| crystal | space group | system | theory | remark | defect formation enthalpy ΔH_f [eV] |
|---|---|---|---|---|---|
| Si3GeSn2 | P3m1, #156 | neutral vacant Si site (VSi) (site 6 of 6), vs. pure elements, 36 atoms/cell | PET-MAD-S 1.6 (machine-learned potential) | doubtful: a label or description may not fit the structure that was computed | 1.57 |
| Hf2Zr5C7 | R-3m | neutral Hf vacancy, 42-atom cell, from the pure elements | mBEEF | doubtful: it includes the strain energy of another functional's geometry | 9.66 |
| Zr3C2S | P63/mmc, #194 | neutral vacant C site (VC), vs. pure elements, 48 atoms/cell | DFT-HSE06 | doubtful: it includes the strain energy of another functional's geometry | 2.56 |
| Mo2VSe2Te4 | P3m1, #156 | neutral antisite Se on the Te sublattice (Se_Te) (site 1 of 4), vs. pure elements, 36 atoms/cell | DFT-r2SCAN | doubtful: it includes the strain energy of another functional's geometry | -0.72 |
| Y2Cu2GeSn | P3m1, #156 | neutral vacant Cu site (VCu) (7-fold site), vs. pure elements, 24 atoms/cell | r2SCAN+SOC | doubtful: it includes the strain energy of another functional's geometry | 0.78 |
| Ba2LaTaO6 | R-3, #148 | neutral antisite La on the Ba sublattice (LaBa), vs. pure elements, 30 atoms/cell | MACE-MPA-0 (machine-learned potential) | - | -0.43 |
| MgSc3O | Pm-3m, #221 | neutral vacant O site (VO), vs. pure elements, 40 atoms/cell | DFT-r2SCAN | - | 7.13 |
| Mo3VS5Se3 | P3m1, #156 | neutral antisite S on the Mo sublattice (S_Mo) (site 1 of 3), vs. pure elements, 36 atoms/cell | SevenNet-l3i5 (machine-learned potential) | doubtful: it includes the strain energy of another functional's geometry | 5.46 |
| MgCdZn2Te4 | R3m, #160 | neutral vacant Mg site (VMg), vs. pure elements, 32 atoms/cell | DFT-r2SCAN | - | 3.88 |
| SrRuGe3 | P63/mmc, #194 | neutral vacant Sr site (VSr), vs. pure elements, 30 atoms/cell | optB88-vdW | doubtful: it includes the strain energy of another functional's geometry | 2.34 |
| AuSb2F12 | P-1, #2 | neutral vacant F site (VF) (site 3 of 6), vs. pure elements, 30 atoms/cell | HSE06+D3(BJ) | doubtful: it includes the strain energy of another functional's geometry | 2.23 |
| Mn2PtNi9 | Cmmm | neutral Pt-on-Ni antisite (site 4 of 4), 24-atom cell, from the pure elements | DFT-PBEsol | - | -0.06 |
| Hf6Zr2C3N5 | Cm, #8 | neutral vacant C site (VC) (site 3 of 3), vs. pure elements, 48 atoms/cell | DFT-PBEsol | - | 1.52 |
| MgCd3SeTe3 | R3m, #160 | neutral vacant Se site (VSe), vs. pure elements, 32 atoms/cell | DFT-HSE06 | doubtful: it includes the strain energy of another functional's geometry | 3.74 |
| Zn8S4Se3Te | Pmm2, #25 | neutral vacant Se site (VSe) (site 2 of 2), vs. pure elements, 32 atoms/cell | PET-MAD-S 1.6 (machine-learned potential) | - | 3.78 |
| BaSrAgSb | F-43m, #216 | neutral antisite Sr on the Sb sublattice (SrSb), vs. pure elements, 32 atoms/cell | DFT-PBEsol | - | 3.56 |
| MnPd5Bi | P4/mmm | neutral Pd-on-Mn antisite, 28-atom cell, from the pure elements | DFT-PBEsol | - | 0.85 |
| CdHg5Te6 | P1, #1 | neutral vacant Te site (VTe) (site 1 of 6), vs. pure elements, 24 atoms/cell | rVV10 | doubtful: it includes the strain energy of another functional's geometry | 0.83 |
| YPdAl5 | P4/mmm, #123 | neutral antisite Pd on the Al sublattice (PdAl) (12-fold site), vs. pure elements, 28 atoms/cell | DFT-PBEsol | - | -1.39 |
| ScNbGe | I4/mmm | neutral Sc vacancy, 30-atom cell, from the pure elements | BEEF-vdW | doubtful: it includes the strain energy of another functional's geometry | 3.09 |
| HfZr3Sb2P2 | P3m1, #156 | neutral vacant Zr site (VZr) (site 1 of 3), vs. pure elements, 32 atoms/cell | DFT-r2SCAN | - | 3.79 |
| InSbCl6 | P312, #149 | neutral interstitial He (He_i), vs. pure elements, 24 atoms/cell | r2SCAN+D4 | doubtful: it includes the strain energy of another functional's geometry | 0.22 |
| MgTiCu4In2 | P4/mmm, #123 | neutral vacant Cu site (VCu), vs. pure elements, 32 atoms/cell | DFT-PBEsol | - | 0.38 |
| Ba2MnS3 | Pnma, #62 | neutral interstitial H (H_i), vs. pure elements, 48 atoms/cell | DFT-PBEsol | not the ground state | 1.23 |
| Y3Zn2Ga | P4/mmm, #123 | neutral vacant Zn site (VZn), vs. pure elements, 24 atoms/cell | DFT (LDA) | doubtful: it includes the strain energy of another functional's geometry | 1.52 |
| Sn2Ge4SeTe5 | Pm, #6 | neutral Sn interstitial (Sn_i), vs. pure elements, 48 atoms/cell | DFT-HSE06 | doubtful: it includes the strain energy of another functional's geometry | 1.06 |
| Ir4Co | C2/m, #12 | neutral interstitial C (C_i), Co-rich limit, 30-atom supercell | DFT-PBEsol | doubtful: it relaxed to a cell whose proportions differ from the given one's by over 8% | 1.69 |
| K2ThSnSe4 | P2/m, #10 | neutral interstitial H (H_i), vs. pure elements, 32 atoms/cell | r2SCAN+rVV10 | doubtful: it includes the strain energy of another functional's geometry | 1.73 |
| LaIr2Al3 | Cmcm, #63 | neutral antisite Al on the La sublattice (AlLa), vs. pure elements, 24 atoms/cell | DFT-r2SCAN | - | 2.97 |
| Ca2Pd3AuAs4 | P-4m2, #115 | neutral vacant As site (VAs) (site 3 of 3), vs. pure elements, 40 atoms/cell | r2SCAN+SOC | doubtful: it includes the strain energy of another functional's geometry | 2.04 |
| Cd8Se3Te5 | Cm, #8 | neutral vacant Cd site (VCd) (site 4 of 5), vs. pure elements, 32 atoms/cell | PET-OMat-S (machine-learned potential) | - | 2.45 |
| NiCu | P63/mmc, #194 | neutral vacant Cu site (VCu), Cu-rich limit, 36-atom supercell | SevenNet-l3i5 (machine-learned potential) | - | 0.92 |